Calculated properties

A pair made of B on the Mg site and Ti on the Mg site in magnesium oxide (MgO) (most stable geometry for each charge state) was studied in HSE06 (remark: not checked against measurements), where its Ω_rel for q = +1 with E_F at the valence-band maximum equals 6.8 Å³ and its Ω_rel for q = +1 with E_F at the conduction-band minimum equals 17.1 Å³.

A pair made of substitutional Au and a Mn interstitial in silicon (Si) (most stable geometry for each charge state) was studied in HSE06, where its Ω_rel for q = +1 with E_F at the valence-band maximum equals 12.3 Å³, its Ω_rel for q = +1 with E_F at the conduction-band minimum equals 9.5 Å³, its change in formation energy per unit tensile biaxial strain in the (001) plane for charge state +1 with the Fermi level at the valence band maximum equals -95 meV/%, its strain sensitivity of the defect formation energy under [110] uniaxial tensile stress, signed minimum over orientations (q = +1, Fermi level at VBM) equals -78 meV/% and its upper limit over orientations of the formation energy vs. tensile strain slope, uniaxial stress along [110], charge +1, Fermi energy at the valence band edge equals -10 meV/%.

A pair made of Be on the Si site and vanadium on the Si site in 4H-silicon carbide (most stable geometry for each charge state) was studied in r2SCAN (remark: not checked against measurements), where its Ω_rel for q = -2 with E_F at the valence-band maximum equals 2.9 Å³, its Ω_rel for q = -2 with E_F at the conduction-band minimum equals 2.2 Å³, its change in formation energy per unit tensile biaxial strain in the (001) plane for charge state -2 with the Fermi level at the valence band maximum equals -70 meV/%, its strain sensitivity of the defect formation energy under [100] uniaxial tensile stress, signed minimum over orientations (q = -2, Fermi level at VBM) equals -33 meV/% and its upper limit over orientations of the formation energy vs. tensile strain slope, uniaxial stress along [100], charge -2, Fermi energy at the valence band edge equals -26 meV/%.

Within HSE06, Al on Sn's site next to Ga on Sn's site in rutile SnO2 (P42/mnm) (in its lowest form at each charge) (remark: the pair may not be bound; not checked against measurements) is found to have an Ω_rel for q = -2 with E_F at the valence-band maximum of -10.6 Å³, an Ω_rel for q = -2 with E_F at the conduction-band minimum of -28.2 Å³, a change in formation energy per unit tensile biaxial strain in the (001) plane for charge state -2 with the Fermi level at the valence band maximum of 103 meV/% and a formation energy change per unit tensile strain under [100] uniaxial stress, q = -2, E_F at the valence band maximum of 21 meV/%.

Within HSE06, a pair made of Ba on the Hf site and C on the O site in monoclinic hafnia (most stable geometry for each charge state) (remark: not checked against measurements) is found to have an Ω_rel for q = +2 with E_F at the valence-band maximum of 18.1 Å³, an Ω_rel for q = +2 with E_F at the conduction-band minimum of 18.2 Å³, a change in formation energy per unit tensile biaxial strain in the (001) plane for charge state +2 with the Fermi level at the valence band maximum of -237 meV/% and a formation energy change per unit tensile strain under [100] uniaxial stress, q = +2, E_F at the valence band maximum of -35 meV/%.

A pair made of Y on the Zr site and a vacant O site in zircon (ZrSiO4) (most stable geometry for each charge state) was studied in DD-r²SCAN (remark: not checked against measurements), where its Ω_rel for q = -1 with E_F at the valence-band maximum equals 4.3 Å³, its Ω_rel for q = -1 with E_F at the conduction-band minimum equals 0.0 Å³, its change in formation energy per unit tensile biaxial strain in the (001) plane for charge state -1 with the Fermi level at the valence band maximum equals -84 meV/%, its strain sensitivity of the defect formation energy under [100] uniaxial tensile stress, signed minimum over orientations (q = -1, Fermi level at VBM) equals -55 meV/% and its upper limit over orientations of the formation energy vs. tensile strain slope, uniaxial stress along [100], charge -1, Fermi energy at the valence band edge equals -25 meV/%.

P on Te's site next to a vacancy of Zn in ZnTe (F-43m) (in its lowest form at each charge) was studied in HSE06 (remark: the pair may not be bound; not checked against measurements), where its Ω_rel for q = -2 with E_F at the valence-band maximum equals -25.1 Å³, its Ω_rel for q = -2 with E_F at the conduction-band minimum equals -60.1 Å³, its change in formation energy per unit tensile biaxial strain in the (001) plane for charge state -2 with the Fermi level at the valence band maximum equals 69 meV/% and its formation energy change per unit tensile strain under [110] uniaxial stress, q = -2, E_F at the valence band maximum equals 34 meV/%.

A pair made of Ga on the Si site and a K interstitial in alpha-quartz silica (most stable geometry for each charge state) was studied in HSE06 (remark: depends on the cell's size; not checked against measurements), where its relaxation volume in charge state 0 equals 46.6 Å³, its dE_f/dε for biaxial strain in the (001) plane, tension positive, q = 0 equals -198 meV/%, its lowest slope of formation energy vs. tensile strain among defect orientations, uniaxial stress along [100], charge 0 equals -130 meV/% and its strain derivative of the defect formation energy for uniaxial stress along [100] (tensile strain positive), charge state 0, maximum over defect orientations equals -63 meV/%.

S_i diffusion in titanium disilicide (TiSi2) (Cmcm) (S replacing Si by kick-out, maximum-energy transition state for long-range migration in all three dimensions, coordination of S: 5 Si + 2 Ti, host Si shifted off lattice sites) was studied in r2SCAN (remark: rough, from a coarse k-mesh), where its relaxation volume equals 26.2 Å³.

Within r2SCAN, a Co interstitial in boron nitride (BN) (F-43m) (in the lowest-energy configuration along its migration path) (remark: a rival form or path lies close; not checked against measurements) is found to have an Ω_rel for q = +1 with E_F at the valence-band maximum of 15.1 Å³ and an Ω_rel for q = +1 with E_F at the conduction-band minimum of 15.7 Å³.

Within r2SCAN, a Ni interstitial in gallium arsenide (GaAs) (in the lowest-energy configuration along its migration path) (remark: this method missed its lab check) is found to have a relaxation volume in charge state 0 of 7.4 Å³.

Li on Be's site next to interstitial H in wurtzite BeO (P63mc) (in its lowest form at each charge) was studied in r2SCAN (remark: the pair may not be bound; not checked against measurements), where its Ω_rel for q = -2 with E_F at the valence-band maximum equals 12.6 Å³, its Ω_rel for q = -2 with E_F at the conduction-band minimum equals -3.2 Å³, its change in formation energy per unit tensile biaxial strain in the (001) plane for charge state -2 with the Fermi level at the valence band maximum equals -404 meV/%, its strain sensitivity of the defect formation energy under [100] uniaxial tensile stress, signed minimum over orientations (q = -2, Fermi level at VBM) equals -159 meV/% and its upper limit over orientations of the formation energy vs. tensile strain slope, uniaxial stress along [100], charge -2, Fermi energy at the valence band edge equals -149 meV/%.

Within HSEsol, a pair made of F on the O site and a vacant La site in rhombohedral LAO (most stable geometry for each charge state) (remark: rough, as the host's stress is far from linear; not checked against measurements) is found to have an Ω_rel for q = -2 with E_F at the valence-band maximum of -0.4 Å³, an Ω_rel for q = -2 with E_F at the conduction-band minimum of 3.2 Å³, a change in formation energy per unit tensile biaxial strain in the (001) plane for charge state -2 with the Fermi level at the valence band maximum of 87 meV/%, a strain sensitivity of the defect formation energy under [100] uniaxial tensile stress, signed minimum over orientations (q = -2, Fermi level at VBM) of -63 meV/% and an upper limit over orientations of the formation energy vs. tensile strain slope, uniaxial stress along [100], charge -2, Fermi energy at the valence band edge of 56 meV/%.

A pair made of a Cl interstitial and a vacant Ca site in calcium disilicide (CaSi2) (R-3m) was studied in r2SCAN, where its point-defect relaxation volume from a 192-site supercell calculation equals 8.8 Å³, its shortest defect–Si distance equals 2.18 Å, its Cl defect to vacant-site-center distance equals 1.60 Å and its Q_Bader(Cl), defect atom equals -0.87 e.

Within DD-r²SCAN, a pair made of C on the O site and Ca on the Al site in alpha-aluminum oxide (most stable geometry for each charge state) (remark: the pair may not be bound; not checked against measurements) is found to have an Ω_rel for q = -2 with E_F at the valence-band maximum of 20.3 Å³ and an Ω_rel for q = -2 with E_F at the conduction-band minimum of 4.2 Å³.

F on O's site next to Si on Hf's site in HfSiO4 (I41/amd) (in its lowest form at each charge) was studied in r2SCAN (remark: not checked against measurements), where its Ω_rel for q = -1 with E_F at the valence-band maximum equals 8.8 Å³, its Ω_rel for q = -1 with E_F at the conduction-band minimum equals 4.9 Å³, its change in formation energy per unit tensile biaxial strain in the (001) plane for charge state -1 with the Fermi level at the valence band maximum equals -141 meV/%, its strain sensitivity of the defect formation energy under [100] uniaxial tensile stress, signed minimum over orientations (q = -1, Fermi level at VBM) equals -73 meV/% and its upper limit over orientations of the formation energy vs. tensile strain slope, uniaxial stress along [100], charge -1, Fermi energy at the valence band edge equals -61 meV/%.